Simulation summary

| formula | space group | measured | functional | remark | result |
|---|---|---|---|---|---|
| Ti₃Ni₃GeSi₂ | P-6, No. 174 | - | MACE-MPA-0 (machine-learned potential) | - | isotropic shear modulus μ (Hill approximation) 78.99 GPa; isotropic Young's modulus in the Voigt–Reuss–Hill (VRH) scheme 204.7 GPa; C11 238.6 GPa; C12 105.2 GPa; C13 142.3 GPa; C33 257.2 GPa |
| La₁₀Sn₆ICl | P-31m, No. 162 | - | MACE-MPA-0 (machine-learned potential) | - | isotropic shear modulus μ (Hill approximation) 26.00 GPa; isotropic Young's modulus in the Voigt–Reuss–Hill (VRH) scheme 65.29 GPa; Γ-point frequency of the computational cell's topmost phonon branch 182.2 cm⁻¹; ΔH_mix relative to La₅Sn₃I (P63/mcm) and La₅Sn₃Cl (P63/mcm) 0.549 meV/atom; Poisson's ratio νH in the Hill approximation 0.256; longitudinal sound velocity vl (polycrystalline) 3.488 km/s |
| B8As4Bi3Sb | I-4m2 | - | PET-OMat-S (machine-learned potential) | - | isotropic shear modulus μ (Hill approximation) 80.57 GPa; isotropic Young's modulus in the Voigt–Reuss–Hill (VRH) scheme 190.9 GPa; Γ-point frequency of the computational cell's topmost phonon branch 665.3 cm⁻¹; ΔH_mix relative to B₂AsSb (P-4m2) and B₂AsBi (P-4m2) 2.382 meV/atom; Poisson's ratio νH in the Hill approximation 0.185; longitudinal sound velocity vl (polycrystalline) 5.484 km/s |
| Li₂BiAsO₆ | R3, No. 146 | - | GGA-PBE | - | isotropic shear modulus μ (Hill approximation) 26.17 GPa; isotropic Young's modulus in the Voigt–Reuss–Hill (VRH) scheme 68.74 GPa; Γ-point frequency of the computational cell's topmost phonon branch 614.4 cm⁻¹; Poisson's ratio νH in the Hill approximation 0.313 |
| Ba₃SrZr₄O₁₂ | Im-3m, No. 229 | - | rigid-ion Morse (force field) | - | isotropic shear modulus μ (Hill approximation) 102.3 GPa; isotropic Young's modulus in the Voigt–Reuss–Hill (VRH) scheme 258.2 GPa; Γ-point frequency of the computational cell's topmost phonon branch 884.2 cm⁻¹; Poisson's ratio νH in the Hill approximation 0.262; longitudinal sound velocity vl (polycrystalline) 7.282 km/s; S-wave velocity of the polycrystalline material 4.138 km/s |
| CdHg₃Zn₄Se₈ | R3m, No. 160 | - | GGA-PBE | doubtful | isotropic shear modulus μ (Hill approximation) 17.88 GPa; isotropic Young's modulus in the Voigt–Reuss–Hill (VRH) scheme 47.72 GPa; C11 72.67 GPa; C12 35.46 GPa; C13 31.99 GPa; C33 88.57 GPa |
| TaSiC₂ | P3m1, No. 156 | - | SevenNet-0 (machine-learned potential) | - | isotropic shear modulus μ (Hill approximation) 71.22 GPa; isotropic Young's modulus in the Voigt–Reuss–Hill (VRH) scheme 191.6 GPa; C11 317.3 GPa; C12 153.3 GPa; C13 141.9 GPa; C33 347.4 GPa |
| zinc-blende InAs | F-43m | shear modulus 30.5 GPa (isotropic average), Young's modulus 74 GPa, C11 83.3 GPa (cubic ZnS structure), C12 45.3 GPa (cubic, 298 K), C44 39.6 GPa (single crystal, 300 K), Poisson's ratio 0.28 (polycrystal) | DFT-LDA | doubtful | isotropic shear modulus μ (Hill approximation) 20.45 GPa; isotropic Young's modulus in the Voigt–Reuss–Hill (VRH) scheme 55.11 GPa; C11 79.58 GPa; C12 50.41 GPa; C44 25.66 GPa; Poisson's ratio νH in the Hill approximation 0.347 |
| RuNiSi₄ | P4/mmm, No. 123 | - | SevenNet-l3i5 (machine-learned potential) | doubtful: it relaxed to a cell whose proportions differ from the given one's by over 8% | isotropic shear modulus μ (Hill approximation) 26.29 GPa; isotropic Young's modulus in the Voigt–Reuss–Hill (VRH) scheme 74.83 GPa; C11 184.3 GPa; C12 161.2 GPa; C13 148.1 GPa; C33 179.7 GPa |
| silver (Ag) | - | shear modulus 30.3 GPa (fcc), Young's modulus 83 GPa (bulk reference value), C11 124 GPa (fcc, 298 K), C12 89.7 GPa (fcc, single crystal, 298 K), C44 46.1 GPa (fcc, 298 K) | PET-OMat-S (machine-learned potential) | - | isotropic shear modulus μ (Hill approximation) 21.85 GPa; isotropic Young's modulus in the Voigt–Reuss–Hill (VRH) scheme 60.52 GPa; C11 102.4 GPa; C12 79.88 GPa; C44 33.95 GPa |
| Sn₂Ge₂TeSe₃ | Cm, No. 8 | - | PET-OMat-S (machine-learned potential) | - | isotropic shear modulus μ (Hill approximation) 14.46 GPa; isotropic Young's modulus in the Voigt–Reuss–Hill (VRH) scheme 37.31 GPa; Γ-point frequency of the computational cell's topmost phonon branch 175.0 cm⁻¹; ΔH_mix relative to SnGeTe₂ (Pm) and SnGeSe₂ (Pm) -2.984 meV/atom; Poisson's ratio νH in the Hill approximation 0.290; longitudinal sound velocity vl (polycrystalline) 2.969 km/s |
| scandium tantalate (ScTaO₄) | I-4m2, No. 119 | - | GGA-PBEsol | - | isotropic shear modulus μ (Hill approximation) 55.63 GPa; isotropic Young's modulus in the Voigt–Reuss–Hill (VRH) scheme 151.1 GPa; C11 396.4 GPa; C12 102.1 GPa; C13 123.8 GPa; C33 190.1 GPa |
| Co2RhIr | Pmm2 | - | PET-OMat-S (machine-learned potential) | - | isotropic shear modulus μ (Hill approximation) 109.5 GPa; isotropic Young's modulus in the Voigt–Reuss–Hill (VRH) scheme 267.5 GPa; Γ-point frequency of the computational cell's topmost phonon branch 250.9 cm⁻¹; ΔH_mix relative to Co₃Ir (Pmm2) and Rh₃Ir (Pmm2) 6.453 meV/atom |
| InAlO₃ | R-3c, No. 167 | - | SevenNet-l3i5 (machine-learned potential) | - | isotropic shear modulus μ (Hill approximation) 60.89 GPa; isotropic Young's modulus in the Voigt–Reuss–Hill (VRH) scheme 163.3 GPa; C11 290.0 GPa; C12 224.1 GPa; C13 69.58 GPa; C33 270.8 GPa |
| ordered Si₀.₇₅Ge₀.₂₅ | P-4m2, No. 115 | - | GGA-PBE | - | isotropic shear modulus μ (Hill approximation) 59.95 GPa; isotropic Young's modulus in the Voigt–Reuss–Hill (VRH) scheme 144.5 GPa; ΔE_mix vs. Fd-3m Si and Fd-3m Ge 23.77 meV/atom; Poisson's ratio νH in the Hill approximation 0.205; longitudinal sound velocity vl (polycrystalline) 7.252 km/s; S-wave velocity of the polycrystalline material 4.418 km/s |
| ordered Cd₀.₂₅Mg₀.₇₅Te | Pm, No. 6 | - | PET-OMAD-S (machine-learned potential) | - | isotropic shear modulus μ (Hill approximation) 11.71 GPa; isotropic Young's modulus in the Voigt–Reuss–Hill (VRH) scheme 31.74 GPa; Γ-point frequency of the computational cell's topmost phonon branch 262.2 cm⁻¹; Poisson's ratio νH in the Hill approximation 0.355; longitudinal sound velocity vl (polycrystalline) 3.483 km/s; S-wave velocity of the polycrystalline material 1.650 km/s |